Computed values

FeCoGa2 (P4/mmm, tetragonal), [110] axis strained uniaxially by -3.6% / PBEsol / net magnetization 0.10 μB per atom
TiTa2NbCo8 (P3m1, trigonal) / PBEsol (remark: doubtful) / net magnetization 0.22 μB per atom